Computed values

compound	space group	case	functional	calculated Eg^dir [eV]
CaMg2Bi2	P-3m1	(0001) biaxial strain, ε∥ = +1.5%, ε⊥ = 0	HSE06	0.862